DFT results

ordered W₀.₅Mo₀.₅Te₂ (P6̄m2, #187), -0.75% (0001) biaxial strain / rev-vdW-DF2 / average volume per atom: 25.1 Å^3/atom
YScO₃ (yttrium orthoscandate) (P6₃/mmc, #194), +3% (0001) biaxial strain / PBE / a-axis length: 3.689 Å / length of lattice vector c: 12.03 Å / density ρ: 4.259 g cm⁻³ / ⟨dNN⟩: 2.122 Å / shortest Y–neighbor distance in the first coordination shell: 2.336 Å / d_max from Y to its first coordination shell: 2.336 Å [experimental value: unstrained YScO3 (perovskite, Pnma): density = 4.931 g/cm³ (from unit-cell volume)]
CoCu₃ (Pmmm, #47), +1% (001) biaxial strain / PBEsol / DOS near EF (about ±0.2 eV): 0.875 states/eV per atom / mean Fermi velocity ⟨vF⟩: 2.988 10⁵ m/s / spin polarisation of the electronic states near the Fermi level: -63.47 % / maximum site-projected spin moment: 1.470 μB / elastic strain energy: 2.168 meV atom⁻¹ / mean in-plane stress σ∥ (positive = tensile): 3.261 GPa
ordered TiHg₀.₅Cd₀.₅ (Fm3̄m, #225) / PBE / lowest optical-branch frequency at the BZ center (negative for an imaginary mode): 105.4 cm-1
PbCO₄ (I4₁md, #109) / PBE / average volume per atom: 16.3 Å^3/atom
ZrTiPd₂Si₄ (Pm, #6), -1% (100) biaxial strain / PET-OMAD-S (machine-learned potential) / elastic strain energy: 1.595 meV atom⁻¹ / mean in-plane stress σ∥ (positive = tensile): -1.673 GPa
Ti2CSn MAX phase (P63/mmc) / PBE / heat of formation: -0.76 eV atom⁻¹
Ru₂Cu₃Al₃ (P6̄m2, #187) / LDA / average volume per atom: 13.8 Å^3/atom